Calculated properties

compound  space group  case  theory  remark  result
(110) Cs2KIrF6 surface  Fm-3m  12.8-Å-thick slab  DFT-PBEsol  -  ionization energy 3.7 eV
(110) Cr4Al surface  I4/m  18.1-Å-thick slab  rMGGAC  -  average DOS within approximately ±0.2 eV of the Fermi level 0.582 states/eV per atom
In3Ga2As2Sb3  C2  -  SevenNet-l3i5+D3(BJ) (machine-learned potential)  -  V/N 30 A^3/atom
Al2PAs  R3  Zn substituting for Al (site 3 of 4), 1 in 16  DFT (r2SCAN)  -  lattice parameter a 9.667 angstrom; unit-cell edge length c 11.84 angstrom; mean dopant–neighbour distance over the 4 closest atoms 2.460 angstrom; atomic volume change ΔΩ/Ω_0 -0.440 %
(11-20) RuIr2Si2 surface  P-3m1  11.9-Å-thick slab  hybrid DFT (HSE06)  -  average DOS within approximately ±0.2 eV of the Fermi level 0.389 states/eV per atom
Ga3Al3P4As2  P-4m2  -  hybrid DFT (HSE06)  -  calculated largest E_g near the Fermi energy 2.094 eV; calculated energy gap between occupied and unoccupied states 2.094 eV
VPt8  -  thin (110)-oriented layer, t ≈ 12 Å, outermost Pt atoms replaced with Au  hybrid DFT (HSE06)  -  average DOS within approximately ±0.2 eV of the Fermi level 0.459 states/eV per atom
(11-20) KClF2 surface  R-3m  8.6-Å-thick slab  DFT (LDA)  -  electron affinity 3.4 eV
YGaGe  P3m1  -  HISS  -  average DOS within approximately ±0.2 eV of the Fermi level 0.140 states/eV per atom
HfTiSe3Te  Pm  -  rVV10  -  average DOS within approximately ±0.4 eV of the Fermi level 0.356 states/eV per atom
Ba2HgAsSb  P-1  neutral vacant arsenic site, 30-atom simulation cell  DFT (r2SCAN)  -  largest displacement magnitude among host-lattice atoms 0.690 angstrom
(101) Zr2TiZn3 surface  P4/mmm  6.1-Å-thick slab  vdW-DF3-opt1  doubtful: it includes the strain energy of another functional's geometry  surface formation energy 2.1 J m-2
VCu4Ru4  I4/mmm  -  HSE03  doubtful: it includes the strain energy of another functional's geometry  ΔH_mix relative to VRu8 (I4/mmm) and VCu8 (I4/mmm) 142.7 meV/atom
CaYPt2  P4/mmm  neutral platinum-on-yttrium antisite defect, 32-atom supercell, referenced to the pure elements  r²SCAN+SOC  doubtful: it includes the strain energy of another functional's geometry  ΔE_f 2.8 eV
AgCuF6  R-3  (11-20) surface, 7.9 Å film  DFT-PBEsol  -  net magnetic moment μ 0.0 μ_B/atom
LaFe2PN  Cmcm  -  DFT (r2SCAN)  -  V/N 13 A^3/atom
(11-20) Mg3Ni2In2 surface  R-3m  11.2-Å-thick slab  DFT (r2SCAN)  -  workfunction 4.2 eV
(100) CuTa2O6 surface  P-1  3.6-Å-thick slab  r²SCAN+rVV10  not the ground state; doubtful: it includes the strain energy of another functional's geometry  surface formation energy 0.9 J m-2
CaRh4P3  P4/mmm  neutral vacant rhodium site, 32-atom supercell, referenced to the pure elements  hybrid DFT (HSE06)  doubtful: it includes the strain energy of another functional's geometry  ΔE_f 2.3 eV
(110) Y3ZnGa2 surface  P4/mmm  5.0-Å-thick slab  HSE12s  -  calculated E_gap 0.0 eV
Ba3Ga2  C2/c  (110) surface, 12.3 Å film  rev-vdW-DF2  doubtful: it includes the strain energy of another functional's geometry  surface formation energy 0.5 J m-2
(10-10) Mn2Ge surface  P-62m  16.7-Å-thick slab  DFT (r2SCAN)  -  workfunction 4.2 eV
Na3HgF6  R3  neutral copper in an interstitial position, 30-atom simulation cell  DFT (r2SCAN)  -  largest displacement magnitude among host-lattice atoms 1.778 angstrom
Sr2Pt3NiAl4  C222  potassium at the strontium position, 1 out of 6  DFT-PBEsol  -  ΔE_sub 1.9 eV
CaCu2O4  Pmna  mercury at the copper position, 1 out of 8  WC  -  net spin magnetisation per cell 1 Bohr magnetons; maximum site-projected spin moment 0.170 Bohr magnetons
Ag2FeSnS4  Fmm2  -  hybrid DFT (HSE06)  -  calculated largest E_g near the Fermi energy 1.396 eV; calculated energy gap between occupied and unoccupied states 1.396 eV; maximum site-projected spin moment 3.396 Bohr magnetons
Sn3Ge4Si5  Pm  carbon at the germanium position (next to 2 Ge and 2 Si), 1 out of 8  DFT-PBEsol  -  average DOS within approximately ±0.4 eV of the Fermi level 0.146 states/eV per atom
(100) Ra2ZrO4 surface  I4/mmm  10.5-Å-thick slab  hybrid DFT (HSE06)  -  ionization energy 4.2 eV
SbSeCl  R-3m  isolated sheet, number of layers: 3  PBEsol+D3(BJ)  -  average electron effective mass 0.18 m_e
In3Ga2Al3P8  Pm  thallium at the indium position (site 2 of 3), 8.33% Tl-doped  hybrid DFT (HSE06)  -  lattice parameter a 6.895 angstrom; unit-cell parameter b 3.981 angstrom; unit-cell edge length c 13.24 angstrom; mean dopant–neighbour distance over the 4 closest atoms 2.548 angstrom; atomic volume change ΔΩ/Ω_0 0.129 %
Ge2SSe  Pmc2_1  -  rev-vdW-DF2  -  V/N 22 A^3/atom
SrLa2AlO  P4/mmm  neutral vacant oxygen site, 30-atom simulation cell  hybrid DFT (HSE06)  -  average DOS within approximately ±0.4 eV of the Fermi level 0.429 states/eV per atom